Calculated properties

HSE06 hybrid DFT run on strontium gold silicide SrAu2Si2 [I4/mmm, no. 139] finished: density of states within about 0.2 eV of the Fermi energy = 0.258 states/eV per atom
N12 run on Cd5SSe3Te [R3m] finished: density of states within about 0.2 eV of the Fermi energy = 0.160 states/eV per atom
HSE06 hybrid DFT run on Sc-In-Au-Al compound ScInAuAl [Pmmm, no. 47], constrained to the ScInGaAl lattice finished: density of states within about 0.2 eV of the Fermi energy = 0.345 states/eV per atom
AM05 run on ordered Hf0.5Zr0.5B2 [P6/mmm, no. 191] finished: density of states within about 0.2 eV of the Fermi energy = 0.096 states/eV per atom
v2-sregTM run on europium indium oxide Eu3InO [Pm-3m, no. 221] finished: density of states within about 0.2 eV of the Fermi energy = 2.929 states/eV per atom, spin polarization around the Fermi energy = 68.15 %, highest spin moment of any atom = 6.514 μ_B
HSE06 hybrid DFT run on Hf-Au-Ni-Cu compound HfAuNiCu [Pmmm, no. 47] finished: density of states within about 0.2 eV of the Fermi energy = 0.657 states/eV per atom, mean carrier speed at the Fermi energy = 3.888 10⁵ m/s
OFR2 run on Ti-Ag-Ni-Al compound Ti2AgNiAl2 [P-6m2, no. 187] finished: density of states within about 0.2 eV of the Fermi energy = 0.931 states/eV per atom
r2SCAN meta-GGA run on Nb-Au compound Nb4Au3 [P6/mmm, no. 191] (remark: doubtful) finished: density of states within about 0.2 eV of the Fermi energy = 0.906 states/eV per atom
HSE06 hybrid DFT run on hcp gold [P6_3/mmc, no. 194] finished: density of states within about 0.2 eV of the Fermi energy = 0.250 states/eV per atom, mean carrier speed at the Fermi energy = 15.07 10⁵ m/s
DFT-LDA run on Nb-Mo-Ag-Al compound NbMoAg2Al4 [P-4m2, no. 115] finished: density of states within about 0.2 eV of the Fermi energy = 0.601 states/eV per atom
r2SCAN meta-GGA run on Mg-Ga-Zn compound MgGa2Zn2 [I4/mmm, no. 139] finished: density of states within about 0.2 eV of the Fermi energy = 0.242 states/eV per atom
rVV10 run on AlB2-type scandium diboride, uniaxial strain ∥ [0001]: +3%, transverse dimensions constant finished: density of states within about 0.2 eV of the Fermi energy = 0.334 states/eV per atom, mean carrier speed at the Fermi energy = 5.767 10⁵ m/s, energy difference ΔE with respect to the unstrained lattice = 9.926 meV atom⁻¹, uniaxial stress (+ tensile, − compressive) = 10.16 GPa
WC run on hcp titanium, applied [11-20]–[1-100] shear of +4.5% finished: density of states within about 0.2 eV of the Fermi energy = 1.221 states/eV per atom, mean carrier speed at the Fermi energy = 2.595 10⁵ m/s
r2SCAN meta-GGA run on Ru-Ir compound RuIr3 [Pmmm, no. 47] finished: density of states within about 0.2 eV of the Fermi energy = 0.907 states/eV per atom, mean carrier speed at the Fermi energy = 5.616 10⁵ m/s, ħω_p (directional average) = 9.783 eV, (ρλ)_avg over directions = 4.130 10⁻¹⁶ Ω m², total energy with respect to the I4/mmm structure = 7.56 meV atom⁻¹
HSE06 hybrid DFT run on B19 TiAu martensite, +0.5% isotropic strain within the (001) plane (remark: doubtful: the average over energy may be far from the value at the Fermi level itself, and can even change the other way) finished: density of states within about 0.2 eV of the Fermi energy = 0.505 states/eV per atom
r2SCAN meta-GGA run on Ca-La compound Ca3La2 [R-3m, no. 166], under 8 GPa finished: density of states within about 0.2 eV of the Fermi energy = 1.224 states/eV per atom
r2SCAN+rVV10 run on manganese aluminum germanide Mn2AlGe [I4mm, no. 107], +2% [110] uniaxial strain (remark: doubtful: the average over energy may be far from the value at the Fermi level itself, and can even change the other way) finished: density of states within about 0.2 eV of the Fermi energy = 0.595 states/eV per atom
DFT-LDA run on La2PtPdP2 [P-6m2], +2% biaxial strain in the (0001) plane, other dimensions held finished: density of states within about 0.2 eV of the Fermi energy = 0.314 states/eV per atom, energy difference ΔE with respect to the unstrained lattice = 15.57 meV atom⁻¹, mean in-plane stress σ∥ (positive = tensile) = 6.169 GPa
HSE06 hybrid DFT run on Nb-Ni compound NbNi2 [P6/mmm, no. 191], under 12 GPa finished: density of states within about 0.2 eV of the Fermi energy = 0.856 states/eV per atom, mean carrier speed at the Fermi energy = 4.890 10⁵ m/s
PBEsol+SOC run on FeGe2 [I4/mcm] finished: density of states within about 0.2 eV of the Fermi energy = 0.500 states/eV per atom, highest spin moment of any atom = 1.331 μ_B, largest single-atom μ_orb (magnitude) = 0.022 μ_B [measured: ordered moment = 1 μB (for Fe, 4.2 K, approximate)]
r2SCAN+D3(BJ) run on NbTiSSe3 [P3m1] finished: density of states within about 0.2 eV of the Fermi energy = 0.511 states/eV per atom
DFT (PBEsol) run on zirconium iridium nickel silicide ZrIrNiSi2 [I-4m2, no. 119], constrained to the ZrCoNiSi2 lattice finished: density of states within about 0.2 eV of the Fermi energy = 0.473 states/eV per atom
WC run on Y-Cu-Sn compound Y2Cu2Sn [Cmmm, no. 65] finished: density of states within about 0.2 eV of the Fermi energy = 0.711 states/eV per atom
rVV10 run on Hf3S2Se2Te2 [P3m1] finished: density of states within about 0.2 eV of the Fermi energy = 0.233 states/eV per atom